DFT results

clean Mo(110) surface, surface Mo atom (bonded to 10 Mo, and to C of the adsorbate; level with the adsorbate-free surface's top heavy atom) beside intact adsorbed CF3COOH, adsorbed at a surface density of 0.89 × 10¹⁴ per cm² by RPBE ΔSCF on r2SCAN+rVV10 geometries (remark: its lab check passed, but had no case like this) → core-level Mo 3d5/2 binding energy (from the Fermi level, calibrated to one measured line) 227.57 eV, core-level Mo 3d5/2 binding-energy shift (relative to the substrate's own line) -0.32 eV